First-principles data

the dissociation step *CHCHCHCCH → *CHCHCCH + *CH on the Al-terminated (001) facet of theta-phase CuAl2 was studied in RPBE//rev-vdW-DF2 (remark: not checked against measurements), where its ΔE_rxn (species adsorbed separately) equals 0.08 eV.
the reaction Sc(Cp)* → Sc(cyclo[CCHCHCHCH])* + H* on Al/Sc-terminated Al3Sc(111) precovered with 13.8 Al per nm² (1.16 nm² cell) was studied in rev-vdW-DF2 (remark: this method puts whole depositions too far uphill; the surface itself rearranges), where its ΔE_rxn (species adsorbed separately) equals 0.44 eV.
Within optB88-vdW//rev-vdW-DF2, the elementary step *SiH3OC(CH3)(CHC(CH3)(O)) → *acac + *SiH3 over NiSi2(111) (Si-terminated) (acac: acetylacetonate) (remark: not checked against measurements; a lower, chelated state may have been missed) is found to have a ΔE_rxn (species adsorbed separately) of 0.03 eV.
Within rev-vdW-DF2, SiFN(CH3)2* → N(CH3)2* + SiF* over the Si-terminated (011) facet of IrSi (b < a < c) (remark: not checked against measurements) is found to have a ΔE_rxn (species adsorbed separately) of 0.73 eV.
CH3N(CH3)CH2CH(ads) → N(CH3)2(ads) + CH2CH(ads) on CoSi2(111) with Si termination was studied in r2SCAN+rVV10//rev-vdW-DF2 (remark: not checked against measurements), where its ΔE_rxn (species adsorbed separately) equals -0.05 eV.
the Cl loss step SiCl2N(C(CH3)(NCH3))(CH3)* → SiClN(C(CH3)(NCH3))(CH3)* + Cl* on the Si-terminated RhSi(011) slab (MnP prototype, cell axes b < a < c) was studied in r2SCAN+rVV10//rev-vdW-DF2 (remark: not checked against measurements), where its ΔE_rxn (species adsorbed separately) equals -0.56 eV.
the conversion of adsorbed HCOOH and adsorbed oxygen into adsorbed HCOO and adsorbed OH on Ru(10-15) was studied in r2SCAN+rVV10//rev-vdW-DF2 (remark: not checked against measurements), where its ΔE_rxn (species adsorbed separately) equals -0.88 eV.
The reaction H* + H* → H2(g) (recombinative desorption) at the two atoms of one dimer (Ge-H and Ge-H) on otherwise clean Ge(001)-2×1 with an in-plane strain of −3.0% (lateral cell area of 2.41 nm²) was studied in r2SCAN+rVV10 (remark: not checked against measurements; other bonds change too; the surface rearranged as it relaxed), where its reaction energy with products at infinite separation equals 1.20 eV, its E_rxn, adsorbed final state, no desorption equals 1.13 eV and its product desorption energy equals 0.07 eV.